First-principles data

According to transition-state theory on rev-vdW-DF2//r2SCAN+rVV10, Mo(CO)6 adsorbed on a full inhibitor layer of benzotriazole (bound by benzotriazole + OH* → C6H4N3* + H2O; 2.1 per nm²), less one molecule per cell, on amorphous SiO2 surface with an OH density of 4.1 nm⁻² (1.45 nm² cell, gas at 10 Pa) (remark: not checked against measurements; one patch of a glass that a learned potential made; the reference layer relaxed to a lower form; the slab has a lower form; with estimated vibrations) has a log10 of the equilibrium fractional coverage by the intact molecule, ignoring reactions (250 °C) of -8.6. At the transition-state theory on optB88-vdW//r2SCAN+rVV10 level, (benzene)(1,3-cyclohexadiene)ruthenium adsorbed on a full inhibitor layer of acetic acid (bound by AcOH → C2H3O2* + ½ H2; 7.6 per nm²), less one molecule per cell, on Ru(0001) (clean surface) (1.57 nm² cell, gas at 10 Pa) (remark: not checked against measurements; with estimated vibrations) shows a log10 of the equilibrium fractional coverage by the intact molecule, ignoring reactions (250 °C) of -8.4.